* VFe3 (Pm-3m), -0.5% uniaxial strain along [111]: CHGNet 0.3.0 (machine-learned potential) volume per atom 11 Å3/atom
* Ti$_2$Rh$_4$Ni$_2$B (I4/mmm): rMS-RPBEl (remark: doubtful: it includes the strain energy of another functional's geometry) heat of formation -0.7 eV atom⁻¹